Computed values

formula	space group	method	energy of mixing from Mo3WN4 and Ta3WN4 in the P-6m2 structure [meV/atom]
orthorhombic WMoTa2N4	Amm2	RPA@r2SCAN	-0.758
orthorhombic WMo2TaN4	Amm2	RPA@r2SCAN	-10.08